First-principles data

BiSb3Te3 (C2/m, no. 12), S-on-Te substitution (S(Te)) (next to 3 Sb), site fraction 1/18 by PET-MAD-S 1.6+D3(BJ) (machine-learned potential) → substitution energy E_sub -0.06 eV
Ta3W12Mo (C2/m), Bi substituting for W (site 5 of 6), 1 in 36 by GGA-PBEsol (remark: doubtful) → substitution energy E_sub 3.28 eV
lunar caustic (R-3c, no. 167), Cd-on-Ag substitution (Cd(Ag)), site fraction 1/6 by HSE (remark: doubtful: it includes the strain energy of another functional's geometry) → substitution energy E_sub 0.08 eV
ScCu6Si2 (P4/mmm, no. 123), Hf-on-Sc substitution (Hf(Sc)), site fraction 1/4 by HSE (remark: doubtful: it includes the strain energy of another functional's geometry) → substitution energy E_sub 0.36 eV
MgBi2O6 (P4_2/mnm, no. 136), Au-on-Bi substitution (Au(Bi)), site fraction 1/8 by r²SCAN → substitution energy E_sub 3.92 eV
ScNi4Ga (F-43m), Co substituting for Ni, 1 in 16 by r²SCAN → substitution energy E_sub 0.61 eV
α-cristobalite silicon(IV) oxide (P4_12_12, no. 92), Cd-on-Si substitution (Cd(Si)), site fraction 1/8 by PET-OMat-S (machine-learned potential) → substitution energy E_sub 10.15 eV
W3MoS2Se6 (Cm, no. 8), Nb-on-W substitution (Nb(W)) (next to 6 Se), site fraction 1/6 by optB88-vdW (remark: doubtful: it includes the strain energy of another functional's geometry) → substitution energy E_sub -0.82 eV
Ti6Ir7Al16 (Fm-3m, no. 225), Hg-on-Al substitution (Hg(Al)) (13-fold site), site fraction 1/16 by TM (remark: doubtful: it includes the strain energy of another functional's geometry) → substitution energy E_sub 2.17 eV
In4Al3P6Sb (P1, no. 1), Se-on-P substitution (Se(P)) (site 1 of 6), site fraction 1/12 by HSE (remark: doubtful: it includes the strain energy of another functional's geometry) → substitution energy E_sub 0.66 eV
LaPtNiAl (R3m, no. 160), Ga-on-Al substitution (Ga(Al)), site fraction 1/8 by vdW-DF2 (remark: doubtful: it includes the strain energy of another functional's geometry) → substitution energy E_sub 0.79 eV
WMo2SnS8 (P-6m2, no. 187), Se-on-S substitution (Se(S)) (site 1 of 4), site fraction 1/24 by MACE-MPA-0 (machine-learned potential) (remark: doubtful: it includes the strain energy of another functional's geometry) → substitution energy E_sub 0.36 eV
MnAl12 (Im-3), Zn substituting for Mn, 1 in 4 by LDA (remark: doubtful: it includes the strain energy of another functional's geometry) → substitution energy E_sub 2.44 eV
Cd2HgS3 (Cm, no. 8), Se-on-S substitution (Se(S)) (site 2 of 6), site fraction 1/18 by PET-OMat-S (machine-learned potential) → substitution energy E_sub 0.04 eV
Cr3Si-type Nb3Rh, Co-on-Nb substitution (Co(Nb)), site fraction 1/24 by GGA-PBEsol → substitution energy E_sub 0.66 eV
In2Ga4P3As3 (P1, no. 1), Sn-on-In substitution (Sn(In)) (next to 2 As and 2 P), site fraction 1/4 by r²SCAN (remark: doubtful) → substitution energy E_sub 1.25 eV